Simulation summary

## monoclinic HfO2 [P21/c], Rh(Hf), charge +2, spin 3/2, about C1 symmetry, nucleus: O with 1 Rh at 1.85 Å and 2 Hf at 2.25 to 2.45 Å, 1.85 Å from the atom with the most spin
DD-PBE0 on HSE06 geometries results
remark: a lower, rearranged state exists
isotropic ¹⁷O hyperfine coupling a: -13.4 MHz
axial ¹⁷O hyperfine coupling b (A∥ = a + 2b): 13.1 MHz
quadrupole coupling eQVzz/h of ¹⁷O: -3.53 MHz
net spin on the atom (in its Voronoi cell): 0.477 electrons

## SiO2(101) (α-cristobalite, 4.9 single silanols/nm²), band of the bend of OH bonded to Si (the 2nd highest in wavenumber of 3 such; one mode per cell) at the reacting site before the step Mg-O-H* + HfCl4 → Mg-O-HfCl3* + HCl (earlier: MgCp2 binds at O-H and loses Cp as CpH, then H2O replaces the grafted group's Cp with OH, releasing CpH), cell area 1.6 nm²
r2SCAN+rVV10 results
remark: other bonds also changed, which the equation doesn't show
share of the named motion in the band: 78 %